First-principles data

Crystal  Symmetry  Method  Result
monoclinic Mn<sub>7</sub>Ru<sub>6</sub>  C2, No. 5  r²SCAN  manganese 3d density of states at the Fermi energy per eV per manganese atom 0.38; ruthenium 4d density of states at the Fermi energy per eV per ruthenium atom 0.77
trigonal PbHgPuBr<sub>6</sub>  P312, No. 149  r2SCAN+rVV10  formation energy relative to the convex hull 144 meV per atom; cohesive energy (E<sub>coh</sub>) 3.00 eV per atom; D<sub>calc</sub> 5.92 g/cm^3; ΔE<sub>f</sub> with SOC -1.129 eV per atom
orthorhombic YZrSi<sub>2</sub>  Amm2, No. 38  r²SCAN  average interband ε₂ between 800 and 2500 nm 23
tetragonal TmCuSb<sub>2</sub>  P4/nmm, No. 129  r²SCAN  imaginary part of the interband dielectric function at 0.5 eV 22; imaginary part of the interband dielectric function at 0.75 eV 19; imaginary part of the interband dielectric function at 1 eV 16; imaginary part of the interband dielectric function at 1.25 eV 15; imaginary part of the interband dielectric function at 1.5 eV 16; imaginary part of the interband dielectric function at 2 eV 16
tetragonal Mn<sub>3</sub>Pd<sub>12</sub>Ge  P4/mmm, No. 123  r²SCAN  avg. Bader charge (Mn) 0.97 e; avg. Bader charge (Pd) -0.28 e; avg. Bader charge (Ge) 0.49 e
tetragonal Ba<sub>2</sub>Pd<sub>4</sub>GeAs<sub>3</sub>  P-4m2, No. 115  r²SCAN  barium 5p occupation number per atom 6.0; mean energy of the filled barium 5p states measured from the Fermi level -13.18 eV; palladium 4d occupation number per atom 9.3; mean energy of the filled palladium 4d states measured from the Fermi level -3.20 eV; germanium 4s occupation number per atom 1.6; mean energy of the filled germanium 4s states measured from the Fermi level -8.21 eV
LaAg4Zn8  I4/mmm  r²SCAN  lanthanum 5d density of states at the Fermi energy per eV per lanthanum atom 1.81; lanthanum 4f density of states at the Fermi energy per eV per lanthanum atom 0.12; silver 4d density of states at the Fermi energy per eV per silver atom 0.068; zinc 3d density of states at the Fermi energy per eV per zinc atom 0.008
tetragonal BaSn<sub>2</sub>Te<sub>4</sub>  I422, No. 97  r2SCAN+rVV10  electric field gradient (EFG) V<sub>zz</sub> at tellurium nuclei -40.6 ×10²¹ V/m²; Te-site field-gradient asymmetry parameter 0.51
monoclinic CsRb<sub>2</sub>BP<sub>2</sub>  C2/c, No. 15  r2SCAN+rVV10  mean atoms-in-molecules (AIM) basin volume for Cs 39.1 Å³; mean atoms-in-molecules (AIM) basin volume for Rb 30.0 Å³; mean atoms-in-molecules (AIM) basin volume for B 18.6 Å³; mean atoms-in-molecules (AIM) basin volume for P 40.1 Å³
PtC4O2N2H10Cl2  P-1  r2SCAN+rVV10  elastic shear modulus 7.4 GPa; modulus of elasticity 19.0 GPa; Poisson coefficient 0.29; D<sub>calc</sub> 2.94 g/cm^3; bulk modulus B 14.1 GPa; A<sub>U</sub> 2.4
triclinic C<sub>6</sub>H<sub>9</sub>ClN<sub>2</sub>O<sub>6</sub>P<sub>2</sub>  P-1, No. 2  r2SCAN+rVV10  heat of formation -0.77 eV per atom
orthorhombic VRhIr<sub>2</sub>  Ama2, No. 40  r²SCAN  avg. Bader charge (V) 1.36 e; avg. Bader charge (Rh) -0.28 e; avg. Bader charge (Ir) -0.54 e
rhombohedral MgMnCl<sub>4</sub>  R-3m, No. 166  r2SCAN+U+rVV10  energy separation between the spin-up and spin-down valence band maxima 1.03 eV; E<sub>CBM</sub>(opposite spin) − E<sub>CBM</sub> 0.92 eV
trigonal KNaCmF<sub>6</sub>  P-3, No. 147  r²SCAN  heat of formation -3.32 eV per atom
cubic NaMgHgSb  F-43m, No. 216  r2SCAN+SOC  spin-orbit-induced spin splitting in the valence band 86 meV; spin splitting Δ<sub>CB</sub> 340 meV
CrNi3As4  P2/m  r²SCAN  elastic shear modulus 56.4 GPa; modulus of elasticity 148 GPa; Poisson coefficient 0.31; D<sub>calc</sub> 7.45 g/cm^3; bulk modulus B 129 GPa; A<sub>U</sub> 0.24
Cs2CaFeI6  C2/m  r2SCAN+U+rVV10 shifted to the HSE06 gap  principal refractive index at 589 nm (28° from a) 1.99; 589 nm refractive index along an indicatrix axis inclined at 6° to b 2.00; n (λ = 589 nm, E at 26° to c) 2.01
hexagonal ScRh<sub>6</sub>SiP<sub>3</sub>  P-6, No. 174  r²SCAN  maximum ρλ over the transport axes 26.2 ×10⁻¹⁶ Ω m²
orthorhombic Mg<sub>2</sub>NiRhGe<sub>2</sub>  Ibam, No. 72  r²SCAN  nickel 3d density of states at the Fermi energy per eV per nickel atom 0.81; rhodium 4d density of states at the Fermi energy per eV per rhodium atom 0.66; germanium 4s density of states at the Fermi energy per eV per germanium atom 0.053; germanium 4p density of states at the Fermi energy per eV per germanium atom 0.61
monoclinic Na<sub>5</sub>SnP<sub>3</sub>  P2<sub>1</sub>/c, No. 14  r²SCAN  conduction-band effective mass 0.85 m0
cubic La<sub>4</sub>IrIn  F-43m, No. 216  r²SCAN  atomic volume 30.7 Å^3/atom
Ta14NbW  Cmmm  r²SCAN  λ<sub>dip</sub> (reflectance) 560 nm; reflectance at the dip 39 %
CaAu8Ga4  I4/mmm  r²SCAN  gold 5d occupation number per atom 9.7; mean energy of the filled gold 5d states measured from the Fermi level -4.89 eV; gallium 4s occupation number per atom 1.2; mean energy of the filled gallium 4s states measured from the Fermi level -7.38 eV; gallium 4p occupation number per atom 2.6; mean energy of the filled gallium 4p states measured from the Fermi level -4.38 eV
tetragonal CaAl<sub>3</sub>Si  I4mm, No. 107  r²SCAN  elastic shear modulus 19.6 GPa; modulus of elasticity 53.3 GPa; Poisson coefficient 0.36; D<sub>calc</sub> 2.47 g/cm^3; bulk modulus B 60.5 GPa; A<sub>U</sub> 1.1
NaBa4Al2B8O18Br3  P42nm  r²SCAN  oxygen 2p occupation number per atom 5.0; DOS-weighted average of E − E<sub>VBM</sub> over occupied O 2p states -3.98 eV; bromine 4p occupation number per atom 5.7; DOS-weighted average of E − E<sub>VBM</sub> over occupied Br 4p states -1.89 eV
monoclinic RbNaPuS<sub>3</sub>  P2<sub>1</sub>/m, No. 11  HSE06  calculated band gap 1.60 eV
monoclinic C<sub>8</sub>H<sub>10</sub>CdK<sub>2</sub>N<sub>2</sub>  C2/c, No. 15  r2SCAN+rVV10  potassium 3p occupation number per atom 6.0; DOS-weighted average of E − E<sub>VBM</sub> over occupied K 3p states -11.40 eV; cadmium 4d occupation number per atom 9.9; DOS-weighted average of E − E<sub>VBM</sub> over occupied Cd 4d states -6.14 eV; carbon 2p occupation number per atom 3.1; DOS-weighted average of E − E<sub>VBM</sub> over occupied C 2p states -1.76 eV
tetragonal Ag<sub>4</sub>Al  I4/m, No. 87  r²SCAN  silver 4d occupation number per atom 9.8; mean energy of the filled silver 4d states measured from the Fermi level -5.14 eV; aluminum 3p occupation number per atom 2.7; mean energy of the filled aluminum 3p states measured from the Fermi level -3.42 eV
Ba2Pd4AlSn  P-3m1  r²SCAN  d<sub>NN</sub>(Pd–Al) 2.65 Å; d<sub>NN</sub>(Pd–Sn) 2.67 Å; d<sub>NN</sub>(Ba–Pd) 3.23 Å
rhombohedral LaPt<sub>4</sub>GaAl<sub>2</sub>  R-3m, No. 166  r²SCAN  unscreened free-carrier plasma energy ħω_p 4.71 eV; unscreened plasma energy (minimum over polarisation directions) 2.66 eV; position of the lowest plasmon resonance 15.55 eV; Q<sub>LSP</sub> (−ε′/ε″) at 633 nm 0.47; solar absorptance α<sub>s</sub> (opaque) 37 %; VLT (10 nm film) 27 %
MgCuAu4  C2/m  r²SCAN  R(450 nm) 54 %; R(550 nm) 69 %; R(633 nm) 79 %; R(650 nm) 80 %
orthorhombic BaPb<sub>3</sub>Ti<sub>4</sub>O<sub>12</sub>  Pmm2, No. 25  r²SCAN  barium 5p occupation number per atom 5.9; DOS-weighted average of E − E<sub>VBM</sub> over occupied Ba 5p states -10.72 eV; lead 6s occupation number per atom 1.8; DOS-weighted average of E − E<sub>VBM</sub> over occupied Pb 6s states -5.42 eV; lead 6p occupation number per atom 0.9; DOS-weighted average of E − E<sub>VBM</sub> over occupied Pb 6p states -3.43 eV